formula & system & functional & remark & energy of the heaped or upright form less the flat-lying form [eV] \\
\hline
Au3 cluster on Rh(111) & unreacted with the surface & RPBE & the same calculation in r2SCAN+rVV10 missed its lab check & 0.59 \\
In_2 on clean AlN(10$\bar{1}$0) & unreacted with the surface & GGA-PBEsol & the same calculation in r2SCAN+rVV10 missed its lab check & 1.03 \\
monolayer WS$_2$ with an adsorbed Ag_3 cluster & unreacted with the surface & GGA-PBEsol & the same calculation in r2SCAN+rVV10 missed its lab check & -0.35 \\
a 4-atom Ir cluster on bare α-Al2O3(0001) & unreacted with the surface & rev-vdW-DF2 & the same calculation in r2SCAN+rVV10 missed its lab check; the flat form isn't level & 0.15 \\
Cu_5 on one layer of hexagonal BN (h-BN) & unreacted with the surface & GGA-PBEsol & the same calculation in r2SCAN+rVV10 missed its lab check; the flat form may be barely stable, or a saddle; the flat form isn't level & -0.29 \\
cluster of 5 Cu atoms on the 2×1-reconstructed Si(100) surface with one Cl adsorbed on each dimer atom & unreacted with the surface & GGA-PBEsol & the same calculation in r2SCAN+rVV10 missed its lab check; an atom lies within the surface; rests on an intact structure that is metastable against reacting with the surface & -0.02 \\
Bi_4 supported on the 0.25 ML (2×2) phase of hcp-bound O on Ru(0001) & unreacted with the surface & GGA-PBEsol & the same calculation in r2SCAN+rVV10 missed its lab check; a larger cell may hold a lower, longer shape & 1.89 \\
adsorbed Cu5 cluster on the basal plane of monolayer 1T-PtSe$_2$ & unreacted with the surface & rev-vdW-DF2 & the same calculation in r2SCAN+rVV10 missed its lab check; the flat form isn't level & 0.04 \\
Rh_3 on clean TiN(100) & unreacted with the surface & GGA-PBEsol & the same calculation in r2SCAN+rVV10 missed its lab check & 0.85 \\
5-atom W cluster on the bare m-HfO$_2$($\bar{1}$11) surface & unreacted with the surface & rev-vdW-DF2 & the same calculation in r2SCAN+rVV10 missed its lab check; rests on an intact structure that is metastable against reacting with the surface & -1.29 \\
a 4-atom Ru cluster on bare MgO(100) & unreacted with the surface & r2SCAN+rVV10 & this method missed its lab check & -0.11 \\
Ag6 cluster on W(110) & unreacted with the surface & RPBE & the same calculation in r2SCAN+rVV10 missed its lab check & 0.65 \\